Simulation summary

Q: What does r²SCAN+rVV10 give for CsAg2TaSe4 (Ama2)?
A: The ρ is 5.73 g/cm³ and the cohesion energy is 4.08 eV atom⁻¹.

Task: estimate the r²SCAN+rVV10 result for ordered Hg0.75Zn0.25Te (P-43m).
Answer: magnetic moment 0.00 μB per atom